| formula | symmetry | system | theory | remark | result |
|---|---|---|---|---|---|
| Ca<sub>5</sub>Ir<sub>3</sub>O<sub>12</sub> | P-62m, no. 189 | C replacing O (C<sub>O</sub>) (4-fold site), on 1 of 24 sublattice sites | HSE06 hybrid DFT | - | substitution energy E<sub>sub</sub> 3.92 eV |
| HfTi<sub>2</sub>Ge<sub>2</sub> | P4/mbm, no. 127 | (101) surface plane, slab thickness = 12.2 Å | DFT (PBEsol) | - | calculated E<sub>g</sub> 0.00 eV |
| chalcopyrite CuAlS2 | I-42d | Fe substituting for Cu, 1 in 8 | DFT (PBEsol) | - | substitution energy E<sub>sub</sub> 1.20 eV |
| BiSeBr | - | sheet | mBEEF | doubtful | electron affinity (EA) 5.10 eV |
| Cu<sub>3</sub>Zn | Pm-3m, no. 221 | (111) surface plane, slab thickness = 6.3 Å | AM05 | doubtful: the k-mesh, or the interpolation on it, may be too coarse | density of states within about 0.2 eV of the Fermi energy 0.376 states/eV per atom |
| La<sub>4</sub>Pt<sub>2</sub>Pd<sub>6</sub>Al<sub>7</sub>Ni | C2, no. 5 | near configuration | PET-MAD-S 1.6 (machine-learned potential) | - | defect pairing energy (negative when pairing is favourable) -0.139 eV |
| CrZn<sub>4</sub> | - | (110) thin film, ~13 Å slab cut parallel to {210} of the cubic parent structure, with Ag occupying the outermost Zn sites | DFT (PBEsol) | - | avg. NN distance r<sub>NN</sub> 2.633 Å; vertical height h between the lowest and highest atoms 11.78 Å; minimum distance d<sub>min</sub> from a substitution site to any atom in the rest of the slab 2.640 Å |
| HfNi2Si2 | I4/mmm | Ge substituting for Si, 1 in 18 | HISS | - | density of states within about 0.4 eV of the Fermi energy 0.301 states/eV per atom |
| PtPdSi<sub>2</sub> | P2<sub>1</sub>/m, no. 11 | Al replacing Si (Al<sub>Si</sub>) (site 1 of 2), doped with 25% aluminum, biaxially strained by -2% in the ordered crystal's own (100) plane | optB88-vdW | - | density of states within about 0.4 eV of the Fermi energy 0.218 states/eV per atom |
| YSi3 | I4/mmm | Bi substituting for Y (12-fold site), 1 in 8 | r2SCAN-L | - | density of states within about 0.4 eV of the Fermi energy 0.384 states/eV per atom |
| TaVGe | Pnma, no. 62 | Zr replacing vanadium (Zr<sub>V</sub>), 25% Zr substitution | HSE06 hybrid DFT | - | density of states within about 0.4 eV of the Fermi energy 0.269 states/eV per atom |
| Rb<sub>3</sub>IrO<sub>4</sub> | I4/mmm, no. 139 | - | DFT (PBEsol) | - | heat of formation -1.24 eV atom⁻¹ |
| Ni<sub>3</sub>Sn<sub>2</sub>Sb<sub>2</sub> | P1, no. 1 | neutral vacant Ni site (Va<sub>Ni</sub>) (next to 2 Ni, 3 Sb and 3 Sn), simulation box of 35 atoms | r2SCAN meta-GGA | - | density of states within about 0.4 eV of the Fermi energy 0.408 states/eV per atom |
| Nb2VAu2 | I4/mmm | (001) surface, 7.6 Å film | r2SCAN meta-GGA | - | avg. NN distance r<sub>NN</sub> 2.784 Å; vertical distance between the film's topmost and bottommost nuclei 6.098 Å; closest atom–atom distance 2.752 Å |
| BaSnF6 | Fm-3m | - | HSE06 hybrid DFT | - | volume per atom 23.7 Å^3/atom |
| ScRhPtZn | F-43m, no. 216 | - | r2SCAN meta-GGA | - | volume per atom 15.3 Å^3/atom |